gallium arsenide, pair made of N replacing As and Ga on the As site (N_As–Ga_As), charge 0, spin 1, about Cs symmetry, nucleus: As with 4 Ga at 2.44 to 2.56 Å, 3.81 Å from the atom with the most spin, mean of 2 alike
functional: DD-PBE0 on HSE06 geometries
remark: the ground state is unsure
quadrupole coupling eQVzz/h of ⁷⁵As: 17.8 MHz
net spin on the atom (in its Voronoi cell): 0.037 electrons